Computed values

| formula | symmetry | case | functional | remark | substitution energy [eV] |
|---|---|---|---|---|---|
| Ag2SiS3 | No. 14 | Sb on the S site (site 3 of 3), 1 in 12 | r2SCAN+D3(BJ) | doubtful: it includes the strain energy of another functional's geometry | 2.21 |
| C15 TaCr2 | - | Cu on the Ta site, 1 in 8 | MACE-MPA-0 (machine-learned potential) | - | 1.88 |
| Pb4SnS2Se3 | No. 160 | Bi on the Se site (site 3 of 3), 1 in 12 | PET-MAD-S 1.6 (machine-learned potential) | - | 1.88 |
| Cd2Zn4S3Se3 | No. 156 | Sb on the S site (site 1 of 3), 1 in 12 | HSE06 | doubtful: it includes the strain energy of another functional's geometry | 2.78 |
| TiAl5 | No. 12 | Ga on the Al site (site 1 of 3), 1 in 30 | HSE06 | - | 0.14 |
| Na2LaO6I | No. 148 | F on the O site, 1 in 18 | SevenNet-l3i5 (machine-learned potential) | - | -1.64 |
| BeHg3Te4 | No. 215 | Ga on the Hg site, 1 in 12 | HSE06 | doubtful: it includes the strain energy of another functional's geometry | 0.62 |
| MgCu2SiSe4 | Pmn21 | Ag substituting for Si, 1 in 4 | WC | doubtful: it includes the strain energy of another functional's geometry | 2.45 |
| TiTa2Sb | No. 131 | Mo on the Ti site, 1 in 8 | PBEsol | - | 0.10 |
| Pd7GaAs2 | No. 139 | Pb on the Ga site, 1 in 5 | r2SCAN | - | 0.86 |
| Li8Pb3 | C2/m | Cd substituting for Pb (14-fold site), 1 in 9 | PBEsol | - | 0.48 |
| LaCu4P3 | No. 123 | As on the P site (4-fold site), 1 in 12 | WC | doubtful: it includes the strain energy of another functional's geometry | 0.30 |
| L12 FePt3 | Pm-3m | Pb substituting for Pt, 1 in 24 | r2SCAN | not the ground state | 1.30 |
| SrCd2As2 | No. 164 | Cu on the Cd site, 1 in 12 | PET-OMAD-S (machine-learned potential) | - | 0.81 |
| SrNi2Ge | No. 194 | Ag on the Ni site, 1 in 16 | HSE06 | - | 0.80 |
| Cu2ZnSnS4 | I-42m | P substituting for Sn, 1 in 4 | HSE06 | doubtful: it includes the strain energy of another functional's geometry | 2.29 |
| Zr2Co6B | No. 225 | Ni on the Co site, 1 in 24 | r2SCAN+rVV10 | doubtful: it includes the strain energy of another functional's geometry | -0.26 |
| Ba3Fe2SnO9 | No. 123 | Al on the Fe site, 1 in 4 | HSE06 | - | -2.48 |
| ZrTa5Al2C4 | No. 164 | Ti on the Ta site (site 3 of 3), 1 in 20 | r2SCAN | - | -0.87 |
| AuIn | No. 194 | Hg on the In site, 1 in 16 | SevenNet-l3i5 (machine-learned potential) | - | 0.50 |
| Ba3LaTa2O9 | P-3m1 | Ti substituting for Ta, 1 in 6 | PET-OMAD-S (machine-learned potential) | - | -1.65 |
| Sr2CoReO6 | No. 14 | N on the O site (site 1 of 3), 1 in 24 | r2SCAN | not the ground state | 2.64 |
| LaNi4Cu | No. 216 | Co on the Cu site, 1 in 4 | PBEsol | - | 1.00 |
| Mn2ZnGa | No. 123 | In on the Ga site, 1 in 8 | BEEF-vdW | doubtful: it includes the strain energy of another functional's geometry | 1.11 |
| ordered Ba0.5Sr0.25Ca0.25Te | No. 10 | Sb on the Te site (next to 3 Ba, 2 Ca and 1 Sr), 1 in 16 | HSE06 | doubtful: it includes the strain energy of another functional's geometry | 2.61 |
| Hf2CSe | No. 160 | Sn on the Hf site (site 1 of 2), 1 in 14 | r2SCAN | - | 5.26 |
| AlB2-type scandium diboride | - | vanadium on the Sc site, 1 in 8 | optB88-vdW | doubtful: it includes the strain energy of another functional's geometry | 0.37 |
| Ba2Sr3InGa5 | No. 187 | Cd on the Ga site (3-fold site), 1 in 20 | r2SCAN | - | 0.41 |
| Ta2WMoO11 | No. 160 | Zr on the Ta site (site 2 of 2), 1 in 4 | r2SCAN+rVV10 | - | 1.37 |
| Mg3Cd3S4Te2 | No. 156 | Br on the Te site (next to 3 Cd and 1 Mg), 1 in 8 | PBEsol | doubtful | -0.23 |
| Na3AlAs2 | No. 72 | P on the As site, 1 in 16 | LDA | doubtful: it includes the strain energy of another functional's geometry | 0.04 |
| Nb2O2F3 | No. 15 | Cl on the O site, 1 in 8 | SOGGA | doubtful: it includes the strain energy of another functional's geometry | 3.67 |